Calculated properties

1. elementary step AlHCl* + * → AlH* + Cl* on Cu(111): RPBE//rev-vdW-DF2 (remark: this method puts whole depositions too far uphill) reaction energy for separately adsorbed reactants and products 0.64 eV
2. ruthenium metal [P6_3/mmc], slip by 1/3[-12-10] on (10-10), ε_∥ = +2% (biaxial, in-plane, tension positive): LDA on r²SCAN geometries (remark: not checked against measurements) γ_usf, relaxed parallel as well as perpendicular to the slip plane 1304 mJ/m²
3. H2S on Si(111) terminated by one CH3 group per surface Si atom, adsorbed without dissociation, 0.87/nm²: RPA@PBEsol//r²SCAN+rVV10 (remark: not checked against measurements) E_slab+ads − E_slab − E_ads,free -0.09 eV
4. Ti-terminated L10 TiAl(001) with a flat, clean surface, minimal surface repeat unit: PBEsol + Boltzmann transport (remark: the same calculation in r2SCAN missed its lab check on pure metals; a lower electronic state was found but not used) complement of the specularity parameter, 1 - p (0 for specular scattering) 0.021, thickness-normalised excess resistivity Δρ·d for one surface of a thick film 0.24 μΩ cm nm, surface diffuseness 1 − p of the unrelaxed structure (0 = fully specular) 0.026, surface-scattering contribution to the resistivity–thickness product per surface, thick-film limit, for fully diffuse scattering (p = 0) 11.65 μΩ cm nm
5. interstitial O2 in a-InGaZnO4, site beside a cavity, triplet O2 when q = 0, no metal–O bond at either end: DD-PBE0 (remark: a learned potential made the glass; not checked against measurements, and a related check on crystals missed; one site in one model) E_CBM - E(0/2-) 1.02 eV, E_CBM - E(0/-) 1.50 eV, E_CBM - E(-/2-) 0.54 eV
6. antipolar orthorhombic Pbca HfO2 with an yttrium cation fraction of 6.25% and a compensating oxygen-vacancy concentration of 1.56% of O sites, zero external stress, random alloy modelled by one Hf30Y2O63 SQS: r²SCAN+rVV10 effective coordination number around Y 6.9, average bond length of Y 2.282 Å, effective coordination number around Hf 6.7, average bond length of Hf 2.127 Å, effective coordination number around O 3.4, average bond length of O 2.132 Å
7. amorphous In-Ga-Zn oxide (In:Ga:Zn = 1:1:2), In atom (with a share of the trapped electrons; neighbours O at 2.13, 2.16, 2.22 and 2.28 Å; nearest metal In at 2.94 Å; 2.8 Å from the defect) at interstitial H (charge -1; as a hydroxyl; nearest metals Zn at 2.3 Å, In at 2.5 Å, In at 2.8 Å, Zn at 2.8 Å and Ga at 3.1 Å): r²SCAN ΔSCF (remark: not checked against measurements; a learned potential made the glass; it may ionize in a larger cell; metals trap two of the electrons, and in HSE06 such forms are almost never as stable as charge +1; includes a lasting rearrangement of the glass; without the cell's charged background, about 0.2 eV higher per unit of positive charge) In 3d chemical shift in binding energy, referenced to the average of all In sites in the defect-free film -0.73 eV
8. H⁻ + CHCCC⁺ ion-pair channel of gas-phase C4H2 under electron impact, parent molecule: butadiyne: r²SCAN-D4//ωB97X-D3(BJ) (remark: not checked against measurements) thermochemical threshold E_th(0 K) 14.61 eV
9. Ir(CO)_ads → Ir_ads + CO_ads step on the Al/Ir-terminated IrAl(110) surface: rev-vdW-DF2 (remark: this method puts whole depositions too far uphill) reaction energy for separately adsorbed reactants and products 0.16 eV
10. m-hafnium dioxide, lithium interstitial defect, N↑ − N↓ equivalent to 0 μB at q = +1 and 1 μB at q = 0: DD-r²SCAN (remark: one charge is never the lowest (negative U); such values missed their lab check) vertical defect-to-conduction-band transition energy, initial charge 0 1.73 eV
11. C penetration into Rh(100), θ_C = 1.7 atoms/nm², lowest surface minimum → lowest subsurface minimum ≤ 2.15 Å deep: r²SCAN+rVV10 on rescaled rev-vdW-DF2 geometries ZPE-uncorrected overall barrier 1.98 eV
12. antipolar orthorhombic Pbca ZrO2 with a scandium cation fraction of 6.25% and a compensating oxygen-vacancy concentration of 1.56% of O sites, zero external stress, random alloy modelled by one Zr30Sc2O63 SQS: r²SCAN (remark: not checked against measurements) E − E_Pca2_1 -6.6 meV per formula unit